Calculated properties

low-density amorphous structure of InGaZnO₄ at 5.24 grams per cubic centimetre, Ga atom (bonded to 4 O at 1.82 to 1.89 Å) (the lower in coupling of 2 such), defect-free, melt-quenched sample 4 / LAK on r2SCAN geometries (remark: such values missed their lab check; a learned potential made the glass) / quadrupole coupling C_Q of ⁷¹Ga 12.5 MHz
amorphous Ga₂O₃ (a-Ga₂O₃), Ga atom (neighbours O at 1.88, 1.91, 1.94, 1.95 and 1.96 Å; nearest metal Ga at 2.83 Å; 2.47 Å from the defect) at interstitial H (charge +1; as a hydroxyl; nearest metals Ga at 2.4 Å, Ga at 2.5 Å, Ga at 3.0 Å, Ga at 3.3 Å and Ga at 3.4 Å) / r²SCAN (remark: such values missed their lab check; a learned potential made the glass) / quadrupole coupling C_Q of ⁷¹Ga 16.7 MHz / field-gradient asymmetry η 0.51